Relaxed structures from a DFT study of the aqueous cleavage of the Si-H bond of SiH2(SiH3)-H (a cluster model of silicon) by acid hydrolysis with H3O⁺; 3 further explicit waters

They can include metastable forms and fragments. Learned potentials proposed many of the starting structures.

The reactants' complex (15 H, 4 O and 2 Si atoms, charge +1, singlet), relaxed in B3LYP-D4 in a continuum of water:
21
pbc="F F F"
Si 1.313 2.116 -1.149
Si -0.27 1.959 0.578
H 0.368 1.447 1.82
O -0.165 -2.01 0.135
O -1.99 -1.445 1.863
O 2.1 -1.194 1.055
O -0.676 -0.87 -2.119
H 2.295 3.188 -0.836
H 0.65 2.448 -2.437
H 2.053 0.837 -1.309
H -0.85 3.298 0.863
H -1.376 1.04 0.203
H -0.378 -1.548 -0.753
H -0.901 -1.782 0.808
H 2.63 -0.783 0.352
H -2.651 -2.15 1.964
H -2.496 -0.659 1.6
H 0.726 -1.657 0.491
H 1.984 -0.494 1.718
H -1.405 -0.231 -2.054
H -0.96 -1.51 -2.792

The products' complex (15 H, 4 O and 2 Si atoms, charge +1, singlet), relaxed in B3LYP-D4 in a continuum of water:
21
pbc="F F F"
Si 1.095 -1.363 2.155
Si 0.895 -2.107 -0.066
H 2.936 2.308 -0.372
O -2.433 -0.23 0.074
O -1.632 2.269 -0.758
O 0.479 1.334 -1.684
O -0.077 -1.052 -0.94
H 1.934 -2.301 2.947
H 1.719 -0.013 2.186
H -0.251 -1.276 2.783
H 2.199 -2.104 -0.77
H 0.316 -3.475 -0.122
H -3.245 -0.621 -0.29
H -2.066 1.437 -0.443
H 2.625 1.906 0.197
H -2.222 2.64 -1.434
H 0.363 0.347 -1.425
H -2.502 -0.346 1.036
H -0.403 1.811 -1.315
H 1.248 1.679 -1.188
H -0.979 -0.844 -0.571
